LAK with a full core hole on r2SCAN geometries predicts that an O atom (neighbours Zn at 2.07 Å (which has 4 O), In at 2.11 Å (4 O), In at 2.12 Å (4 O), Zn at 2.23 Å (4 O); 2.32 Å from the defect) at an O vacancy (charge +2; the missing O was bonded to 3 In and 1 Zn; nearest metals In at 2.3 Å, In at 2.4 Å, In at 2.7 Å, Zn at 2.8 Å and Zn at 3.2 Å) in amorphous indium zinc oxide with an atomic In:Zn ratio of 1:5 (broadening of 1 eV, energy axis shifted so the ZnO peak matches experiment) (remark: not checked against measurements; a learned potential made the glass) has a maximum cross-section σ_max of the 1st of 4 O K-edge absorption peaks of 0.88 Mb, a cross section at the 2nd of 4 maxima in the O K-edge NEXAFS of 0.95 Mb, an O K-edge XANES intensity at the top of peak 3 of 4 (as a cross section) of 0.42 Mb and a maximum cross-section of the 4th of 4 peaks in the O K-edge absorption spectrum of 0.40 Mb.
HSE06-D3//r2SCAN+rVV10 predicts that Si₂Cl₆ adsorbed on the hydroxylated (-111) surface of monoclinic HfO₂ carrying 2.3 terminal OH, 2.3 bridging OH and 2.3 H₂O per nm² (undissociated, 0.76 molecules/nm²) (remark: not checked against measurements; at best metastable, as a reacted form is lower in r2SCAN+rVV10; a bond of the surface opens) has an electronic adsorption energy ΔE_ads, exothermic negative of -1.99 eV.
r2SCAN molecular dynamics predicts that one impact of a neutral 50 eV Ar atom on adsorbate-free W(110) (incident axis tilted 55° from the surface normal, two top-layer W atoms 1.28 and 1.59 Å off axis, slab T = 0 K, depth from the top host atom (+ below, − above)) (remark: one trajectory, not a mean) has a slab KE at t = 0.8 fs of 0.00 eV, a slab KE at t = 5 fs of 0.00 eV, a slab KE at t = 9.2 fs of 0.00 eV, a slab KE at t = 13.4 fs of 0.00 eV, a slab KE at t = 17.6 fs of 0.00 eV and a slab KE at t = 21.8 fs of 0.00 eV.
r2SCAN-D4/SMD//B3LYP-D4 predicts that the aqueous cleavage of the Ga-P bond of Ga(OH)2(H2O)-PH2 (a cluster model of GaP) by H3PO4 (6 further explicit waters, etchant at 1 mol/L, a path on which the metal first binds the new group) (remark: this method missed its lab check; the metal has fewer neighbors than in many solids, so may react far more easily than its film; the metal may hold too few waters; ωB97M-V's barriers on metals are below measured ones) has a ΔG‡ at 25 °C (maximum rise in G from the reactants or any prior minimum) of 52.6 kJ/mol and a common logarithm of the transition-state theory (TST) rate per bond per second in 1 molar etchant at 25 °C of 3.6.
LDA on r2SCAN+rVV10 geometries predicts that FE Hf₀.₅Zr₀.₅O₂(111) (Pca2_1) between (111)-oriented platinum plates with no voltage across them (6 cation planes thick, ordered alloy, fcc Pt strained to fit the film, abrupt single-domain model, polarization counted from cubic fluorite, with W in place of all the outermost cations and 1 O added for each outermost cation at its top interface, polarized away from the top interface) (remark: not checked against measurements; an electrode reconstructed; sensitive to spin; the film became distorted at an interface) has an out-of-plane electric field E_film (negative if opposed to the polarization P) of 0.6 MV/cm.
r²SCAN gives an O atom (bonded to 2 In and 1 Ga; to 3 In and 1 Ga without the defect; 3.36 Å from the defect) at interstitial H (charge +1; as a hydroxyl; nearest metals In at 2.7 Å, In at 2.7 Å, In at 2.8 Å, In at 2.9 Å and In at 3.0 Å) in amorphous indium gallium oxide with an atomic In:Ga ratio of 3:1 (remark: such values missed their lab check; a learned potential made the glass; includes a lasting rearrangement of the glass) a nuclear quadrupole coupling constant C_Q of ¹⁷O of 3.65 MHz and an asymmetry ηQ of the quadrupole coupling tensor of 0.78.
r²SCAN predicts that an In atom (bonded to 6 O; 3.47 Å from the defect) at an O vacancy (charge 0; the missing O was bonded to 1 In and 2 Ga; nearest metals In at 1.4 Å, Ga at 1.8 Å, Ga at 2.3 Å, In at 3.5 Å and In at 3.5 Å) in amorphous mixed oxide of indium, gallium and zinc in the atomic proportions 3:1:1 (remark: such values missed their lab check, which had only other elements; a learned potential made the glass; it may ionize in a larger cell) has a ¹¹⁵In NMR quadrupolar coupling parameter C_Q of 123 MHz and an asymmetry ηQ of the quadrupole coupling tensor of 0.57.
PBEsol on HSE06 geometries predicts that Ga on Si's site next to Ga on Si's site in zinc-blende SiGe (F-43m) (an ordered alloy, charge -1, spin 1/2, about C2v symmetry, nucleus: Si with 4 Ge at 2.40 Å, 6.05 Å from the atom with the most spin, mean of 2 alike) (remark: the cell is far too small for this state; the isotropic part lacks core polarization) has an isotropic part of the ²⁹Si hyperfine tensor of -4.62 MHz and a ²⁹Si dipolar hyperfine coupling T (A∥ = a_iso + 2T) of -2.68 MHz.
ωB97M-V//ωB97X-D3(BJ) gives the reactant complex of the gas-phase protolysis MoO2(acac)2 + (CH3)3CNH2 → MoO2((CH3)3CNH)(acac) + Hacac (singlet; Hacac: acetylacetone (enol), acac: acetylacetonate) (remark: not checked against measurements) a ΔH(298 K) relative to separated reactants of -31.1 kJ/mol.
r2SCAN ΔSCF on r2SCAN+rVV10 geometries gives a surface P atom (bonded to H and 3 In; 0.4 Å below the adsorbate-free surface's top heavy atom) beside the adsorbed product of the step MeOH → OMe* + H* (MeOH dissociates at a bond to H) on InP(110) (clean surface) (surface concentration Γ = 0.68 nm⁻²) (remark: its lab check passed, but had no case like this; the product may have lower forms) a BE(P 2p3/2) relative to E_vac of the surface prior to adsorption (single-line experimental calibration) of 134.08 eV, an EB(P 2p3/2) − EB(substrate P 2p3/2) of 0.76 eV, a ΔBE_initial(P 2p3/2) vs. substrate peak of 0.30 eV and a final-state (screening) contribution to the P 2p3/2 binding energy shift from the substrate line of 0.46 eV.
HSE06 predicts that C on O's site next to a vacancy of O in α-Al2O3 (R-3c) (net spin 1 μB at charge +3 and 0 μB at charge +2) (remark: it has rearranged away from the named sites; one charge is never the lowest (negative U); such values missed their lab check) has an emission linewidth at 0 K for electron capture by the +3 charge state of 0.80 eV.
harmonic transition-state theory on r2SCAN+rVV10//rev-vdW-DF2 gives the reaction Ni(dmap)2* → Ni(dmap)* + dmap* on Al/Ni-terminated NiAl(110) precovered with 11.0 H per nm² (1.64 nm² cell, dmap: 1-dimethylamino-2-propoxide) (remark: the same calculation in rev-vdW-DF2 missed its lab check on clean surfaces' barriers; the barrier may be far too high, as the path may not begin at the reactant's lowest pose; the saddle has no imaginary mode on a rigid slab; the surface itself rearranges; a lower path may have been missed; any barrier to entering the layer is left out; DFT didn't follow the whole path; may be too fast, as any rise to the separated fragments isn't counted) a base-10 logarithm of the reaction probability per incident gas molecule at 300 °C, if not blocked by the layer of 0.0.
PBEsol ΔSCF on r2SCAN+rVV10 geometries predicts that a C atom (bonded to 2 H, N and C; one of 4 alike) of intact adsorbed Hf(NEtMe)4 on bare (001) surface of C54-TiSi₂ (surface concentration Γ = 0.64 nm⁻²) (remark: not checked against measurements; the thin slab distorts; the surface is metastable, as it has a lower form; the hole is probably overscreened in this small cell; a charge-transfer final state, so the main line may lie higher) has a core-level C 1s binding-energy shift (relative to C bonded to 2 H, N and C in gaseous Hf(NEtMe)4, after adding the adsorbate-free surface's work function) of -0.37 eV.
RPBE ΔSCF on r2SCAN+rVV10 geometries gives a surface Pd atom (bonded to 9 Pd, and to Si of the adsorbate; level with the adsorbate-free surface's top heavy atom; one of 2 alike) beside reacted SiHCl3 (split into Cl3Si (on Pd) and H (on Pd)) on bare Pd(111) slab (surface concentration Γ = 0.95 nm⁻²) (remark: its lab check passed, but had no case like this; other products may be lower) a Pd 3d5/2 binding energy (referenced to the Fermi level, calibrated to one measured line) of 335.38 eV and an EB(Pd 3d5/2) − EB(substrate Pd 3d5/2) of 0.29 eV.
LAK on r2SCAN geometries gives Ga-doped Si₃Ge (P-4m2, 1.56% of Ge sites substituted, 1.9×10²⁰ cm⁻³) (ordered alloy, periodic dopants in charge state q = 0, undoped lattice parameters from r2SCAN, w/o SOC) (remark: the same calculation in HSE06 missed its lab check) a calculated ΔEg (undoped host, same hole density, jellium background) of 0.004 eV, an optical effective mass for the same hole doping modelled by a uniform neutralising background instead of dopants of 0.329 m0 and an unscreened plasma energy of the pristine host with as many holes and a uniform compensating background charge of 0.889 eV.
r2SCAN + harmonic transition-state theory predicts that a vacant oxygen site near the boundary between the Al₂O₃ overlayer and indium-terminated InAs(001) (0.4 Å into the amorphous Al2O3 from interface 1, the upper cation-terminated (001) face of InAs against Al2O3, total charge 0, reaction: the O vacancy + H2 → 2 H on its cations) (remark: one path at one site in one model; the H2 is bound to the site; an end point may not be fully relaxed; may include a change elsewhere in the stack; only H's modes are counted, with one too many at the saddle; no tunnelling; not checked against measurements) has a hydrogen-to-deuterium isotope effect on the backward reaction rate at 125 °C of 0.9 and a hydrogen-to-deuterium isotope effect on the backward reaction rate at 400 °C of 0.9.